DFT results

Task: estimate the learned potential, on a structure that it relaxed and DFT didn't result for the (110) surface of FeCo4Ga3 [P4/mmm] (slab: large).
Answer: nitrogen adsorption energy predicted by a machine-learning interatomic potential on a structure optimised by the potential rather than by DFT -0.63 eV, oxygen adsorption energy predicted by a machine-learning interatomic potential on a structure optimised by the potential rather than by DFT -0.19 eV and E_ads(N) − E_ads(O) from an MLIP (MLIP-relaxed structure, no DFT relaxation) -0.442 eV

Task: estimate the learned potential, on a structure that it relaxed and DFT didn't result for the Fe3Al (110) surface [Fm-3m] (slab: large).
Answer: nitrogen adsorption energy predicted by a machine-learning interatomic potential on a structure optimised by the potential rather than by DFT -0.94 eV, oxygen adsorption energy predicted by a machine-learning interatomic potential on a structure optimised by the potential rather than by DFT -0.94 eV and E_ads(N) − E_ads(O) from an MLIP (MLIP-relaxed structure, no DFT relaxation) 0.001 eV